Simulation summary

COH* → CO* + H* on Rh(100) was studied in harmonic transition-state theory on optB88-vdW//rev-vdW-DF2 (remark: the same calculation in rev-vdW-DF2 missed its lab check on barriers), where its log₁₀ of the forward rate constant k_f (s⁻¹) at 200 °C equals 3.6, its log₁₀ of the forward rate constant k_f (s⁻¹) at 300 °C equals 5.2, its log₁₀ of the forward rate constant k_f (s⁻¹) at 400 °C equals 6.3 and its log10 k_b (s⁻¹ per site, unit coverages) at 300 °C equals -2.0.
Within harmonic transition-state theory on RPBE//rev-vdW-DF2, cyclo[C(CH2CH3)CH2CH2CH2CH2]* → cyclo[C(CH2CH3)CH2CH2CH2CH]* + H* on Ir(100) is found to have a log₁₀ of the forward rate constant k_f (s⁻¹) at 200 °C of 10.8, a log₁₀ of the forward rate constant k_f (s⁻¹) at 300 °C of 11.2, a log₁₀ of the forward rate constant k_f (s⁻¹) at 400 °C of 11.5 and a log10 k_b (s⁻¹ per site, unit coverages) at 300 °C of 4.8.